compound; space group; theory; result
GaInS3; C2/m, #12; r2SCAN+rVV10; "Ga–S nearest-neighbor distance 2.22 Å; In–S nearest-neighbor distance 2.50 Å"
W(PO4)2; P-3m1; r2SCAN+rVV10; "P–O nearest-neighbor distance 1.46 Å; W–O nearest-neighbor distance 1.89 Å"
Ba4GaSn3; Pmm2; r²SCAN; "Ga–Sn nearest-neighbor distance 2.89 Å; Sn–Sn nearest-neighbor distance 2.96 Å; Ba–Ga nearest-neighbor distance 3.62 Å; Ba–Sn nearest-neighbor distance 3.62 Å"
Ti2WFe; P4/mmm; r²SCAN; "Ti–Fe nearest-neighbor distance 2.64 Å; Ti–W nearest-neighbor distance 2.72 Å"